Simulation summary

We ran SevenNet-l3i5 (machine-learned potential) on a neutral Sc vacancy (8-fold site) in GaRh4Sc3 in R-3m (supercell size: 32 atoms, reference: pure elements) and found that its formation energy E_f is 2.98 eV.
When a neutral Sn antisite on the Si site (site 7 of 7) in Sn8Si7C in P1 (supercell size: 32 atoms, reference: pure elements) is calculated with hybrid DFT (HSE06) (remark: doubtful: it includes the strain energy of another functional's geometry), the formation energy E_f is 0.31 eV.
When a neutral Cu antisite on the Pt site in Cu5Pt2Rh in I4/mmm (supercell size: 32 atoms, reference: pure elements) is calculated with r2SCAN+D3(BJ), the formation energy E_f is 0.33 eV.
We ran DFT-PBEsol on a neutral Cl vacancy in TlCdCsCl6 in P312 (supercell size: 27 atoms, reference: pure elements) and found that its formation energy E_f is 1.62 eV.
We ran r2SCAN+D3(BJ)-ATM on a neutral I vacancy (next to 3 K, 2 Na and 1 Tl) in K2NaTlI4 in P2/m (32-atom cell, from the pure elements) (remark: doubtful: it includes the strain energy of another functional's geometry) and found that its formation energy E_f is 3.90 eV.
We ran DFT-PBEsol on neutral N in an interstitial position in Al2AgTe4 in P-42m (supercell size: 28 atoms, reference: pure elements) and found that its formation energy E_f is 0.65 eV.
When a neutral Mg vacancy (site 2 of 2) in Mg2Cd3ZnSe6 in Cm (36-atom cell, from the pure elements) is calculated with DFT (LDA) (remark: doubtful: it includes the strain energy of another functional's geometry), the formation energy E_f is 5.06 eV.
We ran hybrid DFT (HSE06) on a neutral Y vacancy (next to 6 Al and 1 Pt) in Y4PtAl3 in Pmm2 (32-atom cell, from the pure elements) (remark: doubtful: it includes the strain energy of another functional's geometry) and found that its formation energy E_f is 2.86 eV.
We ran DFT-PBEsol on a neutral Zn vacancy in ZnCuRh2Sc4 in R-3m (supercell size: 32 atoms, reference: pure elements) and found that its formation energy E_f is 0.96 eV.
When the neutral O self-interstitial in FeOsBaO6 in P312 (supercell size: 27 atoms, reference: pure elements) is calculated with DFT (r2SCAN), the formation energy E_f is 0.97 eV.
When neutral O in an interstitial position in Zn4Cd3Se7 in R3 (supercell size: 28 atoms, reference: pure elements) is calculated with DFT (r2SCAN), the formation energy E_f is 0.10 eV.
We ran hybrid DFT (HSE06) on a neutral Zr vacancy in Mg2Hf2Zr in I4/mmm (25-atom cell, from the pure elements) (remark: doubtful: it includes the strain energy of another functional's geometry) and found that its formation energy E_f is 3.30 eV.